Task: estimate the DFT-PBE result for MoSnO4F2 (space group Pmmm).
Answer: heat of formation -1.8 eV atom⁻¹

Q: What does DFT-PBEsol give for Ca2SrF6 (space group P-3m1) (-3.6% biaxial strain in the (0001) plane)?
A: The frequency of the lowest Γ-point optical mode (negative values denote imaginary frequencies) is 97.91 cm⁻¹ and the ε_∞ (isotropic average) is 2.341.

Q: What does MACE-MPA-0+D3(BJ) (machine-learned potential) give for InScY2N4 (space group P2/m) (-1.5% biaxial strain in the (010) plane, other dimensions held)?
A: The frequency of the lowest Γ-point optical mode (negative values denote imaginary frequencies) is 120.3 cm⁻¹.

Q: What does PET-MAD-S 1.6+D3(BJ) (machine-learned potential) give for W2SSe3 (space group P3m1) (+0.75% biaxial strain in the (0001) plane)?
A: The strain energy is 1.783 meV/atom and the mean in-plane stress σ_∥ (positive = tensile) is 1.880 GPa.

Q: What does optB88-vdW give for Cr2WTaP4 (space group Amm2)?
A: The atomic volume is 14 A^3/atom.

Q: What does DFT (LDA) give for a sheet of FeBi2Se4 (+3% biaxial strain in its plane)?
A: The electron work function is 5.3 eV.

Q: What does DFT-HSE06 give for AgLaOSe (space group P3m1) (on the lattice of LaAgOTe)?
A: The computed band-gap energy is 0.6 eV.

Q: What does PET-MAD-S 1.6 (machine-learned potential) give for CaSr2Cl6 (space group I4/mmm)?
A: The heat of formation is -2.6 eV atom⁻¹.